Simulation summary

Task: estimate the hybrid DFT (HSE06) result for rhombohedral Y<sub>10</sub>O<sub>10</sub>Te<sub>3</sub>SCl<sub>2</sub> (space group R3m, rhombohedral).
Answer: calculated least direct gap 1.57 eV and calculated band gap with spin-orbit coupling 1.20 eV